First-principles data

* ZnO (0001) covered by V3Pd: r2SCAN with HSE06 band edges (remark: this method failed its lab check) barrier height ΦBn -0.84 eV, barrier height ΦBp 3.34 eV
* Pm-3m LaAlO3(110), distorted by relaxation, on graphene: r2SCAN+rVV10 (remark: this method missed its lab check) total (electronic + ionic) dielectric constant of the film's bulk phase along the interface normal 29.5, clamped-ion bulk permittivity of the film material in the film thickness direction 4.48
* CdO (100) (Fm-3m)/ZrO2 (11-1) (P21/c) interface: r2SCAN+rVV10 with HSE06 band edges hole barrier from the film into the substrate 0.44 eV, electron barrier from the substrate into the film -3.88 eV
* Fm-3m K2S(110) on Fm-3m MgO(100): r2SCAN+rVV10 ideal work of separation (W_sep) 0.36 J/m2, minimum interfacial distance 2.74 Å, interface dipole -0.49 eV
* HgCdTe2 (100) (P-4m2) [zincblende (110)]/CdTe (110) (F-43m) interface, lattice match 2: DFT-HSE06 (remark: not checked against measurements) hole barrier from the film into the substrate 0.19 eV, electron barrier from the substrate into the film -0.65 eV
* TaC (100) (Fm-3m)/HoRh (110) (Pm-3m) junction: r2SCAN+rVV10 ideal work of separation (W_sep) 2.38 J/m2, minimum interfacial distance 2.08 Å, contact potential difference (CPD) -0.09 eV
* Os (0001) deposited on TiO2-terminated SrTiO3 (001): r2SCAN+rVV10 with HSE06 band edges barrier height ΦBn 0.42 eV
* a-HfO2 with a crystalline W3MoN4 overlayer, interfacial oxygen 7 nm⁻²: DFT-r2SCAN (remark: a learned potential made the glass) metal work function after separation from the dielectric 6.424 eV
* NiAl(110) on Mo2B(101) (CuAl2 structure): r2SCAN+rVV10 separation work 3.79 J/m2, Wad (capped at 2γ_metal) 3.79 J/m2, Young contact angle θY 26 deg, interfacial separation 1.59 Å
* a-Sc0.8Si0.2O1.16N0.29/GaN gate stack: dielectric-dependent PBE0 (remark: a learned potential made the glass) calculated Eg (insulator) 4.849 eV
* interface of β-Al0.5In0.25Ga1.25O3 with β-AlGa0.75In0.25O3 grown on β-Al0.5In0.25Ga1.25O3(001): a dielectric-dependent hybrid with spin–orbit coupling (remark: this method failed a lab check: barrier for holes) hole barrier from the first layer into the second layer 0.205 eV
* Ti3SiC2 (10-12) (P63/mmc) contact to Cu2CdGeTe4 (001) (I-42m): r2SCAN+rVV10 with HSE06 band edges (remark: this method failed a lab check: a barrier's change between two metals on one substrate) barrier height ΦBn 0.41 eV, barrier height ΦBp 0.12 eV
* GaAs (001) covered by Rh2Sn: r2SCAN with HSE06 band edges (remark: this method failed its lab check) barrier height ΦBn 0.74 eV, barrier height ΦBp 0.49 eV
* LaInO3 (100) (Pnma)/SiS2 (010) (Ibam) interface: r2SCAN+rVV10 with HSE06 band edges hole barrier from the film into the substrate 0.38 eV, electron barrier from the substrate into the film 0.85 eV
* Pca21 HfO2(100) on Im-3m Mo(100): r2SCAN+rVV10 (remark: an idealized interface; this method failed its lab check) relaxed-ion inverse interface capacitance -0.1 m²/F, ΔEOT in the static (relaxed-ion) limit 0.0 Å
* GaSb (001) covered by Mg: r2SCAN with HSE06 band edges (remark: this method failed a lab check: a barrier's change between two contacts on one III–V crystal; this method failed a lab check: a barrier's change between two nitrides or other such compounds on Si or Ge) barrier height ΦBn 0.27 eV, barrier height ΦBp 0.26 eV; vs observed: Mg on GaSb: Schottky barrier for electrons 0.3 eV (300 K, n-type; average where reported values spread)
* monolayer HfS2/HfN (100) interface: r2SCAN+rVV10 ideal work of separation (unrelaxed) 1.986 J/m2, interfacial spacing 2.617 Å, work function Φ of the contact 2.235 eV, sheet-induced vacuum level shift 2.737 eV
* MgTe (11-20) (P63mc)/ZrO2 (001) (P42/nmc) interface: r2SCAN+rVV10 with HSE06 band edges hole barrier from the film into the substrate 3.01 eV, electron barrier from the substrate into the film 0.43 eV
* GaAs (110) (F-43m)/AlP (110) (F-43m) interface: DFT-HSE06 (remark: this method missed its lab check) electron barrier from the substrate into the film 0.16 eV
* AlSb (111)A (F-43m)/InP (111)B (F-43m) junction, lattice match 4: r2SCAN+rVV10 ideal work of adhesion 2.26 J/m2, minimum distance across the interface 2.37 Å, interface dipole -0.56 eV
* SnO2 (110) (P42/mnm)/BaSe (100) (Fm-3m) junction: r2SCAN+rVV10 ideal work of separation (W_sep) 0.78 J/m2, minimum interfacial distance 2.95 Å, interface dipole 1.40 eV
* Fe3Al2Si4 (001) (Cmcm)/HfS2 (0001) (P-3m1) junction: r2SCAN+rVV10 minimum interfacial distance 2.27 Å, interface dipole -1.19 eV
* a-ZrO2 with a crystalline Ti3WN4 overlayer, interfacial oxygen 4.5 nm⁻²: DFT-r2SCAN (remark: a learned potential made the glass) metal work function after separation from the dielectric 6.147 eV
* Zr5Si3 on Si(001), with segregated As: r2SCAN with HSE06 band edges (remark: this method failed its lab check) barrier height ΦBn 0.28 eV, barrier height ΦBp 0.84 eV
* Fe-on-Al or Fe-on-Ga substitutional defect at the interface of AlN on (0001) GaN, 2.85 × 10¹⁴ atoms per square centimeter: DFT-r2SCAN energy for Ga-site substitution in the GaN interior with respect to the main interfacial site 0.07 eV, relative energy for Ga-site substitution in the 5th GaN atomic layer (main interface site taken as zero) 0.07 eV, relative energy (substituting for Ga in atomic layer 3 of GaN, vs. main interface site) 0.07 eV, energy change on moving the impurity from the main interface site to the Ga site in the first atomic layer of GaN 0.05 eV, ΔE (substituting for Al in AlN atomic layer 2, relative to the main interface site) 0.00 eV, energy for Al-site substitution in the AlN interior with respect to the main interfacial site 0.00 eV
* Ti2AlC (0001) (P63/mmc)/As2Te3 (100) (C2/m) junction: r2SCAN+rVV10 (remark: this method failed a lab check: work of separation) ideal work of separation (W_sep) 3.32 J/m2
* GdAlO3 (100) (Pnma)/NbFeSb (110) (F-43m) junction: r2SCAN+rVV10 ideal work of separation (W_sep) 1.40 J/m2, minimum interfacial distance 1.98 Å, interface dipole -0.44 eV
* PtSn (10-10) (P63/mmc)/Ta (110) (Im-3m) junction: r2SCAN+rVV10 ideal work of separation (W_sep) 3.18 J/m2, minimum interfacial distance 2.69 Å, contact potential difference (CPD) -0.46 eV
* FeSi (100) (P213)/Ca4P2O (001) (I4/mmm) junction: r2SCAN+rVV10 ideal work of separation (W_sep) 2.19 J/m2, minimum interfacial distance 2.32 Å, interface dipole 1.84 eV
* Au (111) deposited on SnO2-terminated BaSnO3 (001): r2SCAN+rVV10 with HSE06 band edges barrier height ΦBn 0.70 eV
* CuAl2 (110) (I4/mcm)/CsBr (110) (Pm-3m) junction: r2SCAN+rVV10 minimum interfacial distance 2.63 Å, interface dipole 1.79 eV
* PdSe (110) (P42/mbc)/MgH2 (110) (P42/mnm) junction: r2SCAN+rVV10 ideal work of separation (W_sep) 0.51 J/m2, minimum interfacial distance 1.48 Å, interface dipole 0.31 eV